Dy3CuGeS7 (P63): theory against experiment

Density
- lab: 5.839 g/cm³ (hexagonal, calculated from X-ray cell)
- calculated, r2SCAN: 5.78 g/cm³